First-principles data

## bare (101̄0)-oriented AlN surface, ordered monolayer of the carboxylic acid C19H38O2 (R-COOH → RCOO* + H*, R = octadecyl, H* on a surface anion), molecules packed at 4.32 per nm², 2 to a cell
optB88-vdW on rev-vdW-DF2 geometries results
remark: not checked against measurements
reaction energy per molecule (from the uncoated surface and the gas, negative if favourable): -6.14 eV

## monoclinic ZrO2 (space group P21/c), Ge on Zr's site next to Si on Zr's site, charge 0, atom: Ge with 5 O at 1.82 to 1.95 Å, part of the defect
HSE06 ΔSCF on r2SCAN geometries results
remark: such values missed their lab check
core-level Ge 2p binding-energy shift (relative to Ge on Zr's site at charge 0): 0.02 eV

## parallel bilayer of CdI2-type ZnBr2 on SnS2 sliding from AbC AbC to AbC BcA stacking, stacking listed bottom to top, anions in uppercase, layers strained to a common in-plane lattice constant
LDA results
remark: not checked against measurements
peak interlayer shear stress (out of AbC AbC stacking): 324 MPa

## H-terminated Si(100)-(2×1) with one H per dimer atom, reaction Si-H* + AlMe3 → Si-Me* + AlHMe2 (ligand's swap with surface hydrogen), simulation cell of area 1.18 nm²
transition-state theory on HSE06-D3(BJ)//r2SCAN+rVV10 with a ωB97M-V cluster correction results
remark: not checked against measurements
log10 of the rate constant of crossing the barrier in s⁻¹ (from the adsorbed state, 300 °C): 2.4
log10 of the rate constant of crossing the barrier in s⁻¹ (from the adsorbed state, 400 °C): 3.7